Simulation summary

H2* dissociation to 2 H* on Mo(110) pre-covered with 10.7 O atoms/nm², 1.12 nm² cell / RPBE//rev-vdW-DF2 (remark: the layer rearranges into a lower form than its reference; the layer has a lower arrangement that the search missed) / reverse barrier referenced to the products adsorbed separately: 0.81 eV
reaction HCOOH* → HCO* + OH* on Ru(10-15) precovered with 0.6 cymene per nm², 1.69 nm² cell, cymene: p-cymene / RPBE//rev-vdW-DF2 (remark: the search may have missed a lower arrangement of the layer) / reverse barrier referenced to the products adsorbed separately: 1.33 eV
(CH3)3CN(a) → CH3C(CH2)(CH3)N(a) + H(a) on Si-terminated t-MoSi2(112) predosed to a coverage of 7.3 N atoms/nm², 1.24 nm² cell / r²SCAN+rVV10//rev-vdW-DF2 (remark: the same calculation in rev-vdW-DF2 missed its lab check on clean surfaces' barriers; the surface itself rearranges; the layer rearranges into a higher form than its reference, and a lower one may exist; the layer has a lower arrangement that the search missed; may include a further rebuilding of the surface) / reverse barrier referenced to the products adsorbed separately: 2.46 eV
the reaction SiH* → H* + Si* on Rh(211) precovered with 20.6 Si per nm², 1.07 nm² cell / rev-vdW-DF2 (remark: this method missed its lab check on clean surfaces' barriers; the surface itself rearranges; the layer rearranges into a lower form than its reference; an adsorbed state may be short-lived; the layer has a lower arrangement that the search missed; the barrier may be too high, as the path starts above the reactants' lowest state; counts from the reactant's rearranged layer; the top may be too high, as its layer is in a higher form than the reactant's; a lower path, on which other bonds change too, may exist) / reverse barrier referenced to the products adsorbed separately: 1.03 eV
reaction Ni(CH2CHCH2)(Cp)* → Ni(cyclo[CCHCHCHCH])(CH2CHCH2)* + H* on Al/Ni-terminated NiAl(110) precovered with 0.6 Ni(Cp) per nm², 1.64 nm² cell / RPBE//rev-vdW-DF2 (remark: DFT didn't follow the whole path) / reverse barrier referenced to the products adsorbed separately: 1.16 eV / transition-state energy relative to the gas-phase reactant: 1.55 eV
the reaction Si2H6* → 2 SiH3* on Si-terminated C54-TiSi2(111) precovered with 3.7 N(CH3)2 per nm², 1.36 nm² cell / r²SCAN+rVV10//rev-vdW-DF2 (remark: the same calculation in rev-vdW-DF2 missed its lab check on clean surfaces' barriers; the layer rearranges into a higher form than its reference, and a lower one may exist) / reverse barrier referenced to the products adsorbed separately: 0.89 eV / transition-state energy relative to the gas-phase reactant: 0.44 eV